Within r2SCAN, Cu$_{2}$ZnCdGa$_{2}$S$_{6}$ in P1, triclinic (under biaxial strain of +1.2% in the (001) plane) is found to have a CBM effective mass of 0.16 m_e. Within PET-MAD-S 1.6 (machine-learned potential), RhSi$_{2}$ in Fm$\bar{3}$m, cubic is found to have a polycrystalline longitudinal sound velocity of 5.302 km/s, a transverse sound velocity v$_{t}$ of the polycrystalline aggregate of 0.944 km/s and a Θ$_{D}$ (elastic) of 130.1 K.